{"formula": "bare Si(001)-2×1 surface", "case": "reaction SiH2Cl2(g) → SiHCl2* + H* (dissociative adsorption) at the two atoms of one dimer (bare Si and bare Si), 2.36 nm² cell", "xc": "RPBE//r2SCAN+rVV10", "remark": "not checked against measurements", "adsorption energy before reaction (negative if bound) [eV]": 0.11, "reaction energy (from the separated reactants to the product) [eV]": -1.65}
{"formula": "low-cristobalite SiO₂(101) with 4.9 single silanol groups per square nanometre", "case": "reaction O-Hf(C5H5)(OH)2* + H2O → O-Hf(OH)3* + CpH (co-reactant's ligand exchange; following O-H* + HfCp(NMe2)3 → O-Hf(C5H5)(NMe2)2* + HNMe2 and then O-Hf(C5H5)(NMe2)2* + H2O → O-Hf(C5H5)(NMe2)(OH)* + HNMe2 and then O-Hf(C5H5)(NMe2)(OH)* + H2O → O-Hf(C5H5)(OH)2* + HNMe2; the grafted Hf is bonded to one O of the surface), 1.63 nm² cell", "xc": "r2SCAN+rVV10", "remark": "not checked against measurements", "adsorption energy before reaction (negative if bound) [eV]": -0.75, "reaction energy (from the separated reactants to the separated products) [eV]": 0.39, "reaction energy (from the separated reactants to the separated products, at the best site found) [eV]": 0.23, "reaction energy (from the separated reactants to the adsorbed products, before desorption) [eV]": -0.09, "desorption energy of the gaseous product [eV]": 0.48}